[r2SCAN meta-GGA] rhombohedral MoAg (R-3m, rhombohedral): E_form = 0.57 eV per atom
[DFT (PBE)] antiperovskite Ni2Fe2N (P4/mmm, tetragonal) (remark: doubtful: it includes the strain energy of another functional's geometry): E_form = -0.04 eV per atom
[DFT (PBEsol)] tetragonal AgLiBeS2 (I-4m2, tetragonal): E_form = -0.55 eV per atom
[SevenNet-l3i5 (machine-learned potential)] orthorhombic NaYZr2O6 (Pmm2, orthorhombic): E_form = -3.05 eV per atom
[rev-vdW-DF2] AlB3N4 (C2/m): E_form = -1.08 eV per atom
[DFT (PBEsol)] tetragonal Mn2SeTe (P-4m2, tetragonal) (remark: not the ground state): E_form = 0.00 eV per atom
[DFT (PBE)] AlGaNAs (Pc): E_form = -0.31 eV per atom
[PET-OMat-S (machine-learned potential)] hexagonal LaPd2Al3 (P6/mmm, hexagonal): E_form = -0.85 eV per atom
[PET-MAD-S 1.6 (machine-learned potential)] orthorhombic Au4Ga4Se6TeS (Amm2, orthorhombic): E_form = -0.21 eV per atom
[PBE+U] orthorhombic GdWC2 (Pnma, orthorhombic): E_form = -0.21 eV per atom
[r2SCAN meta-GGA] monoclinic InBPAs (Pm, monoclinic) (remark: doubtful: it includes the strain energy of another functional's geometry): E_form = 0.05 eV per atom
[r2SCAN meta-GGA] tetragonal MgZn3P2S (P4/mmm, tetragonal): E_form = -0.19 eV per atom
[DFT (PBE)] Sr2MgWO6 (P4/mbm) (remark: doubtful): E_form = -2.60 eV per atom
[DFT (PBEsol)] tetragonal CaNb2Se6 (P4_2/mnm, tetragonal) (remark: doubtful: it includes the strain energy of another functional's geometry): E_form = -0.78 eV per atom
[DFT-LDA] hexagonal tungsten monosulfide (WS) (P-6m2, hexagonal): E_form = -0.12 eV per atom
[r2SCAN+rVV10] trigonal SnGeSe4 (P-3m1, trigonal) (remark: doubtful: it includes the strain energy of another functional's geometry): E_form = -0.27 eV per atom